formula  symmetry  system  theory  remark  lattice thermal conductivity at 200 K [W/(m K)]  lattice thermal conductivity at 400 K [W/(m K)]  lattice thermal conductivity at 600 K [W/(m K)]
cubic diamond (carbon)  -  substitutional iron dopant (FeC), neutral, defect concentration 1 × 10²⁰ cm⁻³  PBEsol (partly with r²SCAN force constants) + T-matrix and Boltzmann transport  the same calculation in r2SCAN missed its lab check; from a small supercell, whose images affect the defect strongly  1080  536  448
beta-carborundum  -  carbon-site platinum (PtC), N_defect = 1e20 cm^-3, charge state +2, free-carrier scattering omitted  r²SCAN + T-matrix and Boltzmann transport  this method missed its lab check on dopants that give free carriers; the defect's scattering is probably a little low  195  142  110
GaAs (gallium monoarsenide)  -  arsenic-site hydrogen (HAs), neutral, off-site H, vacancy–interstitial-like, defect concentration 1×10²⁰ cm⁻³  r²SCAN + T-matrix and Boltzmann transport  this method missed its lab check; rough, as an atom is too loosely held to be harmonic  15.6  10.6  8.16
β-gallium sesquioxide  C2/m, monoclinic  oxygen-site nitrogen (NO), threefold-coordinated O site with two tetrahedral Ga neighbors, +1 charge state, N displaced off-site, free-carrier scattering neglected, defect concentration 1×10²⁰ cm⁻³, directionally averaged  HSE06 (partly with r²SCAN force constants) + T-matrix and Boltzmann transport  the same calculation in r2SCAN missed its lab check on dopants that give free carriers; the defect's scattering is probably a little low  23.5  10.9  7.21
MgO (magnesium monoxide)  -  hydrogen in an interstitial position (H_i), N_defect = 1e20 cm^-3, charge state +1, free-carrier scattering omitted  HSE06 (partly with r²SCAN force constants) + T-matrix and Boltzmann transport  the same calculation in r2SCAN missed its lab check on dopants that give free carriers; the defect's scattering is probably a little low  64.2  33.2  21.7
ZnInGaO4 (IGZO)  R3m, rhombohedral  oxygen-site nitrogen (NO), ordered cell, site: O (nearest neighbors 3 Ga, 1 Zn), charge state: -1, defect conc.: 1e20 cm^-3, carrier scattering excluded, directional avg.  PBEsol (partly with r²SCAN force constants) + T-matrix and Boltzmann transport  the same calculation in r2SCAN missed its lab check on dopants that give free carriers; the defect's scattering is probably a little low; the real, disordered material conducts heat much less well  38.4  15.7  9.82
zinc-blende GeSi  F-43m, cubic  germanium-site calcium (CaGe), ordered model, q = -2, Ca relaxed off-site, without phonon–carrier scattering, n_def = 1×10²⁰ cm⁻³  r²SCAN + T-matrix and Boltzmann transport  this method missed its lab check on dopants that give free carriers; the real, disordered material conducts heat much less well; rough, as an atom is too loosely held to be harmonic  38.9  23.9  18.7
AlN (aluminium nitride)  -  aluminum-site manganese (MnAl), charge state +2, 2 unpaired electrons, free-carrier scattering neglected, defect concentration 1 × 10²⁰ cm⁻³, directionally averaged  HSE06 (partly with r²SCAN force constants) + T-matrix and Boltzmann transport  the same calculation in r2SCAN missed its lab check on dopants that give free carriers; the defect's scattering is probably a little low; leaves out scattering by the defect's spin or reorientation  313  142  95.5